Calculated properties

| Formula | Space group | System | measured | Functional | Remark | Surface energy per unit area [J/m^2] |
|---|---|---|---|---|---|---|
| wurtzite CdSe (11$\bar{2}$0) surface | - | 8.6 Å film | - | PBE | doubtful: it includes the strain energy of another functional's geometry | 0.2 |
| InScZnO$_{4}$ (11$\bar{2}$0) surface | R3m | 8.5 Å film | - | PBEsol | - | 1.1 |
| TiIrO$_{4}$ (100) surface | Cmmm | 9.6 Å film | - | r2SCAN | - | 1.6 |
| rock-salt TiC (001) surface | Fm$\bar{3}$m | 4.3 Å film | TiC (Fm-3m): mean surface energy = 1.19 J/m² (face) | BLYP | - | 1.4 |
| RuRh (11$\bar{2}$0) surface | R$\bar{3}$m | 8.0 Å film | - | PBEsol | - | 3.1 |
| body-centered cubic Nb (001) surface | - | 6.6 Å film | Nb (Im-3m): mean surface energy = 2.1 J/m² (high temperature, printed temperature unit doubtful) | revPBE | doubtful: it includes the strain energy of another functional's geometry | 2.5 |
| WC-type NbN (11$\bar{2}$0) surface | - | 8.8 Å film | - | r2SCAN+SOC | doubtful: it includes the strain energy of another functional's geometry | 3.2 |
| La$_{3}$Sc (100) surface | Imm2 | 5.4 Å film | - | PBEsol | - | 1.0 |